HSE06+SOC gives the interface of ZnSe1−xTex (x = 0.9375) with HgxMg1−xSe (x = 0.25) on a (001) CdSe substrate a conduction-band offset (Hg0.25Mg0.75Se minus ZnSe0.0625Te0.9375) of -0.851 eV, a valence-band offset (ZnSe0.0625Te0.9375 minus Hg0.25Mg0.75Se) of 1.081 eV, a calculated band gap of ZnSe0.0625Te0.9375 of 1.858 eV and a calculated band gap of Hg0.25Mg0.75Se of 2.088 eV.

HSE06+SOC gives the interface of Al0.0625Ga0.9375As0.9375Sb0.0625 with InxGa1−xAs (x = 0.125) on a (001) In0.25Ga0.75As substrate a conduction-band offset (In0.125Ga0.875As minus Al0.0625Ga0.9375As0.9375Sb0.0625) of -0.140 eV, a valence-band offset (Al0.0625Ga0.9375As0.9375Sb0.0625 minus In0.125Ga0.875As) of 0.052 eV, a calculated band gap of Al0.0625Ga0.9375As0.9375Sb0.0625 of 1.018 eV and a calculated band gap of In0.125Ga0.875As of 0.929 eV.

HSE06+SOC gives the interface of AlxGa1−xSb (x = 0.5) with GaSb on a (110) InAs substrate a conduction-band offset (GaSb minus Al0.5Ga0.5Sb) of -0.292 eV, a valence-band offset (Al0.5Ga0.5Sb minus GaSb) of -0.207 eV, a calculated band gap of Al0.5Ga0.5Sb of 1.118 eV and a calculated band gap of GaSb of 0.619 eV.

HSE06+SOC predicts that Al0.9375Ga0.0625N/Al0.5625Ga0.4375N on GaN(0001) has a conduction-band offset (Al0.5625Ga0.4375N minus Al0.9375Ga0.0625N) of -0.575 eV, a calculated band gap of Al0.9375Ga0.0625N of 4.930 eV and a calculated band gap of Al0.5625Ga0.4375N of 4.217 eV.

HSE06+SOC gives the interface of CdxMg1−xTe (x = 0.375) with CdSe1−xTex (x = 0.75) on a (001) CdTe substrate a conduction-band offset (CdSe0.25Te0.75 minus Cd0.375Mg0.625Te) of -0.812 eV, a valence-band offset (Cd0.375Mg0.625Te minus CdSe0.25Te0.75) of -0.320 eV, a calculated band gap of Cd0.375Mg0.625Te of 2.219 eV and a calculated band gap of CdSe0.25Te0.75 of 1.086 eV.

HSE06+SOC gives the interface of ZnTe with InAs0.625P0.25Sb0.125 on a (110) GaSb substrate (remark: this method failed a lab check: barrier for electrons) a conduction-band offset (InAs0.625P0.25Sb0.125 minus ZnTe) of -1.471 eV.

HSE06+SOC predicts that the interface of Si1−xGex (x = 0.46875) with Ge1−xSnx (x = 0.03125) on a (001) Ge substrate has a conduction-band offset (Ge0.96875Sn0.03125 minus Si0.53125Ge0.46875) of 0.339 eV, a valence-band offset (Si0.53125Ge0.46875 minus Ge0.96875Sn0.03125) of -0.371 eV, a calculated band gap of Si0.53125Ge0.46875 of 0.646 eV and a calculated band gap of Ge0.96875Sn0.03125 of 0.614 eV.

HSE06+SOC predicts that Hg0.4375Cd0.5625S0.6875Se0.3125/InAs on InAs(110) (remark: this method failed a lab check: barrier for electrons) has a conduction-band offset (InAs minus Hg0.4375Cd0.5625S0.6875Se0.3125) of 0.058 eV.